Computed values

*RuO(OH) + *H → *RuO + *H₂O on Ru(101̄5) was studied in optB88-vdW//rev-vdW-DF2 (remark: this method puts whole depositions too far uphill), where its reaction energy (each species adsorbed separately) equals 0.38 eV.

cyclo[C(C)CCHCHCH]* → CCHCHCHCC* on Rh(111) was studied in rev-vdW-DF2 (remark: not checked against measurements), where its reaction energy (each species adsorbed separately) equals -0.41 eV.

The reaction Si-H* + Si3H8 → Si-SiH2(SiH3)* + SiH4 on Si(100) (2×1) reconstructed surface with every dimer atom capped by one H (surface cell area 1.18 nm²) was studied in r2SCAN+rVV10 (remark: not checked against measurements), where its reaction energy (from the separated reactants to the adsorbed products) equals -0.42 eV, its reaction energy (from the separated reactants to the separated products) equals -0.30 eV and its desorption energy of the gaseous product equals 0.13 eV.

The reaction OH* + MeSO3H → O3SMe* + H2O (surface group's replacement) on hydroxylated bixbyite In₂O₃(111) surface with a bridging OH density of 3.4 nm⁻² (1.78 nm² supercell) was studied in RPBE//r2SCAN+rVV10 (remark: not checked against measurements), where its reaction energy (from the separated reactants to the separated products, at the best site found) equals -0.82 eV.

Within rev-vdW-DF2//r2SCAN+rVV10, the reaction O-H* + SiH4 → O-SiH3* + H2 on amorphous SiO2 with 4.1 OH per nm² (1.45 nm² cell) (remark: not checked against measurements; one patch of a glass that a learned potential made; the slab has a lower form) is found to have a reaction energy (from the separated reactants to the adsorbed products) of -0.87 eV, a reaction energy (from the separated reactants to the separated products) of -0.84 eV and a desorption energy of the gaseous product of 0.03 eV.

decomposition of adsorbed CHNC(CH₃)NC to adsorbed CH₃CNCH and adsorbed CN on the Ir(111) surface was studied in r2SCAN+rVV10//rev-vdW-DF2 (remark: not checked against measurements), where its reaction energy (each species adsorbed separately) equals 1.09 eV.

Within r2SCAN+rVV10, the reaction MoO2Cl2 → MoO2Cl* + Cl* at a full inhibitor layer of trichloro(propyl)silane (bound by Si(nPr)Cl3 → SiC3H7* + 3 Cl*; 2.0 per nm²) on clean Mo(110) surface (surface cell area 1.54 nm²) (remark: not checked against measurements; the inhibitors move aside, over an unknown barrier) is found to have a reaction energy (from the separated reactants to the adsorbed products) of -1.49 eV.

the reaction Ta((CH3)3CN)(N(CH3)2)2* → Ta(N(CH3)2)2* + (CH3)3CN* on N-terminated ε-TaN(10-11) was studied in RPBE//rev-vdW-DF2 (remark: this method puts whole depositions too far uphill), where its reaction energy (each species adsorbed separately) equals -0.13 eV.

the reaction MoO2Cl2* + SiCl3* → MoO2Cl* + SiCl4* on Mo/Si-terminated tetragonal MoSi2(110) was studied in RPBE//rev-vdW-DF2 (remark: this method puts whole depositions too far uphill), where its reaction energy (each species adsorbed separately) equals 0.43 eV.

splitting of (CH₃)₂NNH₂* into N(CH₃)₂* + NH₂* on the mixed hafnium/nitrogen-terminated HfN(100) surface was studied in rev-vdW-DF2 (remark: not checked against measurements; the program warned about an electronic state), where its reaction energy (each species adsorbed separately) equals -2.49 eV.

Within r2SCAN+rVV10//rev-vdW-DF2, the reaction NH* + O* → OH* + N* on Si-terminated ZrSi2(021) (axes c < a < b) (remark: not checked against measurements) is found to have a reaction energy (each species adsorbed separately) of 0.59 eV.

Within rev-vdW-DF2, the elementary step SiICH₂CHCH₂* → CH₂CHCH₂* + SiI* on Si-terminated IrSi(011) (b < a < c setting) (remark: not checked against measurements; an adsorbate has partly split) is found to have a reaction energy (each species adsorbed separately) of 0.26 eV.

the reaction SiCl* + H* → HCl* + Si* on Si-terminated NiSi2(111) was studied in RPBE//rev-vdW-DF2 (remark: not checked against measurements), where its reaction energy (each species adsorbed separately) equals 0.69 eV.

Within r2SCAN+rVV10, the reaction Ru(C5H5)* + H2 → RuH* + CpH on hydroxylated monoclinic ZrO2(-111), with 4.5 bridging OH per nm², carrying the product of O-H* + RuCp2 → O-Ru(C5H5)* + CpH (surface cell area 1.33 nm²) (remark: not checked against measurements; the precursor's own reaction is doubtful) is found to have a reaction energy (from the separated reactants to the adsorbed products) of 0.26 eV, a reaction energy (from the separated reactants to the separated products) of 3.39 eV and a desorption energy of the gaseous product of 3.13 eV.

AlCl* → Al* + Cl* on Co(0001) was studied in RPBE//rev-vdW-DF2 (remark: this method puts whole depositions too far uphill), where its reaction energy (each species adsorbed separately) equals 0.92 eV.

Within r2SCAN+rVV10, the reaction Ru(tmm)(CO)3 → Ru(tmm)(CO)2* + CO* (Ru(tmm)(CO)3 = tricarbonyl(trimethylenemethane)ruthenium) at a full inhibitor layer of 2,2,6,6-tetramethyl-3,5-heptanedione (enol) (bound by Hthd → C11H19O2* + ½ H2; 1.3 per nm²) on clean Cu(111) surface (surface cell area 1.48 nm²) (remark: not checked against measurements; the inhibitors move aside, over an unknown barrier) is found to have a reaction energy (from the separated reactants to the adsorbed products) of -0.84 eV.

Within rev-vdW-DF2//r2SCAN+rVV10, the reaction O-Hf(NMe2)3* + O3 → O-Hf(NMe2)2(NMeCH2-OOOH)* (oxidant's insertion; following O-H* + Hf(NMe2)4 → O-Hf(NMe2)3* + HNMe2; the grafted Hf is bonded to two O of the surface) on monoclinic HfO₂(1̄11) ALD starting surface with 2.3 terminal hydroxyls and 2.3 bridging hydroxyls (OH) per nm² (1.31 nm² supercell) (remark: not checked against measurements) is found to have a reaction energy (from the separated reactants to the product) of -2.22 eV.

Within optB88-vdW//rev-vdW-DF2, the reaction Si2H6* → SiH3SiH2* + H* on Si-terminated C54-TiSi2(111) precovered with 8.8 Br per nm² (1.36 nm² cell) (remark: not checked against measurements; the surface itself rearranges; the layer rearranges into a higher form than its reference, and a lower one may exist; an adsorbed state may be short-lived; the layer has a lower arrangement that the search missed; the search may have missed a lower arrangement of the layer; may include a further rebuilding of the surface; the layer is metastable) is found to have a reaction energy (each species adsorbed separately) of 0.39 eV.

The reaction HfI4 → HfI3* + I* on clean W(110) surface (surface cell area 1.13 nm²) was studied in RPBE//r2SCAN+rVV10 (remark: not checked against measurements; other bonds change too), where its reaction energy (from the separated reactants to the adsorbed products) equals -2.72 eV.

the reaction SiH2* → SiH* + H* on Si-terminated CoSi2(111) was studied in RPBE//rev-vdW-DF2 (remark: not checked against measurements), where its reaction energy (each species adsorbed separately) equals -0.42 eV.

Within RPBE//rev-vdW-DF2, the dissociation of adsorbed HCl into adsorbed Cl and H on the Ni-terminated δ-Ni₂Si(100) surface (lattice parameters b < a < c) (remark: not checked against measurements) is found to have a reaction energy (each species adsorbed separately) of -0.94 eV.

Within rev-vdW-DF2, the reaction Ti(N(CH3)2)2(NH)* + H* → Ti(N(CH3)2)(NH)* + HN(CH3)2* on N/Ti-terminated TiN(100) (remark: this method puts whole depositions too far uphill) is found to have a reaction energy (each species adsorbed separately) of 0.64 eV.

Within r2SCAN+rVV10, the reaction Si-N + H2O → Si-OH + H-N of one molecule with one Si-N bond in SiN:H (amorphous, H content 20 at.%, model Si₄₄N₆₂H₂₆) (attack at the Si of one SiN4 unit, 1.76 Å bond taken as typical, leaving N shared by 3 Si at 120° and 122° to this bond) (remark: this method missed its lab check on reaction energies; the glass is a bond-switching model; other bonds change too; the attacked bond doesn't fully break) is found to have a reaction energy (from the free gas and the empty glass, negative if favourable) of 1.34 eV.

Within optB88-vdW//r2SCAN+rVV10, the reaction O-[C3H9Si]* + MoF6 → O-MoF5* + [C3H9Si]F at a full inhibitor layer of (dimethylamino)trimethylsilane (bound by SiMe3(NMe2) + H* → SiC3H9* + C2H7N; 2.7 per nm²), less one molecule per cell, on OH-terminated amorphous Al₂O₃ (7.2 OH nm⁻²) (surface cell area 1.11 nm²) (remark: not checked against measurements; one patch of a glass that a learned potential made; the slab has a lower form) is found to have a reaction energy (from the separated reactants to the adsorbed products) of -1.60 eV and a reaction energy (from the separated reactants to the separated products) of -1.05 eV.

Within HSE06-D3(BJ)//r2SCAN+rVV10, the ligand transfer Cl* + H(Me2amd) → Me2amd* + HCl (Me2amd = N,N'-dimethylacetamidinate), which hands Me2amd to a top Mg atom (originally bonded to 5 Cl) on MgCl2(10-14) (1.56 nm² cell) (remark: not checked against measurements; the product has a lower form) is found to have a reaction energy (from the separated reactants to the separated products) of 1.00 eV and a desorption energy of the gaseous product of 0.56 eV.

Within r2SCAN+rVV10, the etch step *NH + HBr(g) → Br (on 1 Si) + *NH-H (HBr splitting its H-Br bond; once the site has reacted with 1 HBr) on pristine β-Si₃N₄(101̄0) (cell area 1.32 nm²) (remark: not checked against measurements; other bonds change too) is found to have a reaction energy (from the separated reactants to the product) of -4.10 eV.

Within r2SCAN+rVV10, the reaction MoO2Cl2 → MoO2Cl* + Cl* at a full inhibitor layer of trimethoxy(propyl)silane (bound by Si(nPr)(OMe)3 → SiC6H15O3* + ½ H2; 1.8 per nm²) on clean Pt(111) surface (surface cell area 1.67 nm²) (remark: not checked against measurements) is found to have a reaction energy (from the separated reactants to the adsorbed products) of -1.51 eV.

SiI₂CH₃* → SiICH₃* + I* on Si-terminated TiSi(210) (b < c < a) was studied in RPBE//rev-vdW-DF2 (remark: not checked against measurements), where its reaction energy (each species adsorbed separately) equals 0.01 eV.

The etch step (*Ge)GeCl3 + *Ge-Cl → *Ge-*Ge + GeCl4(g), where the two that stay were already bonded before the step (GeCl4 leaving, with a neighbour's Cl; once the site has reacted with 2 HCl) on Ge(100)-(2×1), with one Cl on each dimer atom (1.28 nm² cell) was studied in r2SCAN+rVV10 (remark: not checked against measurements; includes the strain of a crowded layer), where its reaction energy (to the adsorbed products, before desorption) equals 0.84 eV.

The reaction O-H* + O-SiH2(NHtBu)* → (O)2SiH2* + tBuNH2 (later ligand exchange; following O-H* + SiH2(NHtBu)2 → O-SiH2(NHtBu)* + tBuNH2; the grafted Si is bonded to one O of the surface) on amorphous InGaZnO4 with 6.9 OH per nm² (1.16 nm² cell) was studied in RPBE//r2SCAN+rVV10 (remark: not checked against measurements; may be largely strain; one patch of a glass that a learned potential made; other bonds change too), where its reaction energy (to the separated products) equals 0.39 eV and its desorption energy of the gaseous product equals -0.23 eV.

Within ωB97M-V//r2SCAN+rVV10, the reaction OH* + aniline → NHPh* + H2O on OH-terminated amorphous Ta₂O₅ (4.7 OH nm⁻²) (surface cell area 1.27 nm²) (remark: not checked against measurements; one patch of a glass that a learned potential made; the slab has a lower form) is found to have a reaction energy (from the separated reactants to the adsorbed products) of -0.45 eV, a reaction energy (from the separated reactants to the separated products) of 0.11 eV and a desorption energy of the gaseous product of 0.57 eV.

The reaction Sb (adatom) + Si (top layer) → Sb (top layer) + Si (adatom) (an adatom's exchange into the top layer) on clean Si(001)-2×1 (2.36 nm² cell) was studied in rev-vdW-DF2//r2SCAN+rVV10 (remark: not checked against measurements; a bare dimer is flat rather than buckled in some state), where its reaction energy (to the product, at the best site found) equals -0.28 eV.